1. near-interfacial oxygen vacancy in the Al$_2$SiO$_5$/GaN(0001) system, interface 1: amorphous Al$_2$SiO$_5$ on the (0001) Ga-terminated face of GaN, site 0.8 Å into the Al$_2$SiO$_5$, bonded to 2 Al + 1 Ga: HSE06 (remark: one site in one model; shallow levels aren't counted; a lower structure may be missing) stable charge with the Fermi level at the VBM of GaN 2 e, stable charge with the Fermi level at the CBM of GaN 0.00 e